Computed values

crystal & space group & case & theory & remark & result \\
\hline
potassium permanganate & - & (001)-oriented film, thickness ~11 Å, S replacing the outermost O atoms & GGA-PBEsol & - & average nearest-neighbour interatomic distance 1.837 Å; thickness t measured between outermost atomic centres 11.36 Å; substituent–host NN distance in the slab 2.006 Å \\
Al$_{2}$N$_{6}$Sc$_{3}$Y & P2/m, #10 & neutral aluminum vacancy (V$_\text{Al}$), supercell size: 24 atoms, reference: pure elements & MS1 & doubtful: it includes the strain energy of another functional's geometry & formation energy 6.05 eV \\
TiV2N & P4/nmm & (100) surface, 6.0 Å film & r2SCAN+D3(BJ)-ATM & - & surface energy σ 3.22 J m⁻² \\
Rb$_{2}$S$_{2}$Se$_{2}$SrZn$_{2}$ & Cm, #8 & - & HSE & - & theoretical energy band gap 2.80 eV \\
Ca$_{3}$Ge$_{4}$Ir$_{2}$ & C2/m, #12 & iron-on-iridium substitution (Fe$_\text{Ir}$), 1 of 8 replaced & PBEsol+DMFT & - & maximum long-time d-shell magnetic moment in the paramagnetic phase 0.606 μB; highest instantaneous on-site magnetic moment of the d electrons 1.839 μB \\
RhSb & - & (001) thin film, thickness: approx. 10 Å & r²SCAN & - & work function Φ 4.74 eV \\
La2FeAlO6 & I4/m & (100) surface, 8.1 Å film & WC & not the ground state & IP 4.74 eV \\
Rb$_{2}$S$_{4}$Zn$_{3}$ & Ibam, #72 & tellurium-on-sulfur substitution (Te$_\text{S}$), 1 of 16 replaced & M08-SO & - & theoretical max. energy gap near E$_{F}$ 5.049 eV; theoretical HOMO-LUMO energy gap ΔE$_{HL}$ 5.049 eV \\
Ba$_{4}$Br$_{2}$PdPt & P2/m, #10 & - & LDA & - & DOS within ~0.4 eV of E$_{F}$ 0.515 states/eV per atom \\
CaTi2Ga4 & I4/mmm & (100) surface, 6.8 Å film & GGA-PBEsol & - & DOS within ~0.2 eV of E$_{F}$ 0.758 states/eV per atom \\
BrEuI & Pnma, #62 & neutral iodine interstitial (I$_\text{i}$), simulation box of 24 atoms & GGA-PBEsol & - & largest atomic shift in the host crystal 1.541 Å \\
Cu$_{2}$Sc$_{2}$Sn(100) surface & P4/mbm, #127 & 7.1 Å thin film & N12 & doubtful & DOS within ~0.2 eV of E$_{F}$ 0.810 states/eV per atom \\
C$_{3}$SiTa$_{2}$W$_{2}$(010) surface & C2/m, #12 & 7.7 Å thin film & HSE12s & - & theoretical energy band gap 0.00 eV \\
AsGeRu$_{2}$Sr & I4mm, #107 & - & r²SCAN & - & unit cell dimension a 4.252 Å; c lattice constant 10.63 Å; mass density 7.556 g cm⁻³; average nearest-neighbour interatomic distance 2.608 Å; separation of the closest pair of atoms 2.419 Å \\
Ag4Cd2Sn2Te7Se & P1 & close pair & GGA-PBEsol & - & binding energy E$_{b}$ of the defect pair (negative for attraction) -0.006 eV \\
Br$_{2}$Hf$_{15}$Te$_{10}$ & Cm, #8 & dopants close together & HSE & - & DOS within ~0.4 eV of E$_{F}$ 0.412 states/eV per atom \\
copper mercury tin telluride (Cu2HgSnTe4) & I-42m & lithium-for-mercury substitution, site fraction 1/5 & GGA-PBEsol & - & theoretical HOMO-LUMO energy gap ΔE$_{HL}$ 0.000 eV \\
GaLiO$_{4}$Zn$_{2}$ & I-42m, #121 & neutral lithium vacancy (V$_\text{Li}$), simulation box of 32 atoms & r²SCAN & - & average outward displacement of the defect's nearest neighbors 0.133 Å; largest atomic shift in the host crystal 0.134 Å \\
CuK$_{6}$O$_{8}$Si$_{2}$ & P-1, #2 & phosphorus-on-oxygen substitution (P$_\text{O}$) (site 4 of 4), 1 of 16 replaced & r²SCAN & - & largest atomic spin magnetic moment 0.611 μB \\
Heusler AlFe$_{2}$Mn & - & lead-on-aluminum substitution (Pb$_\text{Al}$), 1 of 8 replaced & r²SCAN & not the ground state & DOS within ~0.4 eV of E$_{F}$ 0.987 states/eV per atom; spin polarization P close to the Fermi level -49.45 %; total spin magnetic moment of the cell 62.34 μB; largest atomic spin magnetic moment 2.949 μB \\
moncheite (PtTe$_{2}$) & - & cobalt-on-platinum substitution (Co$_\text{Pt}$), 1 of 9 replaced & OFR2 & - & DOS within ~0.4 eV of E$_{F}$ 0.341 states/eV per atom \\
AuBaMg$_{2}$Si(100) surface & I4mm, #107 & 9.1 Å thin film & WC & doubtful: it includes the strain energy of another functional's geometry & surface energy σ 0.90 J m⁻² \\
Al$_{3}$As$_{2}$Ga$_{3}$P$_{4}$ & P-4m2, #115 & mercury-on-gallium substitution (Hg$_\text{Ga}$) (next to 4 As), 1 of 12 replaced & r2SCAN+rVV10 & - & theoretical max. energy gap near E$_{F}$ 1.173 eV; theoretical HOMO-LUMO energy gap ΔE$_{HL}$ 0.000 eV \\
L12 PtNi3 & Pm-3m & Na substituting for Ni, 1 in 24 & r2SCAN+rVV10 & doubtful: it includes the strain energy of another functional's geometry & ΔE$_{sub}$ 1.52 eV \\